Calculated properties

With DFT-r2SCAN, we obtain for ordered Ga₀.₇₅Al₀.₂₅N in Pm a mean linear thermal expansion at 300 K of 3.6 ppm/K, a mean linear thermal expansion from 300 to 1000 K of 5.2 ppm/K, a fully quasi harmonic thermal expansion at 300 K of 3.7 ppm/K, a mean Gruneisen parameter at 300 K of 0.85, a thermal pressure at 300 K of 2.1 MPa/K and a zero point swelling of 0.72 % of volume.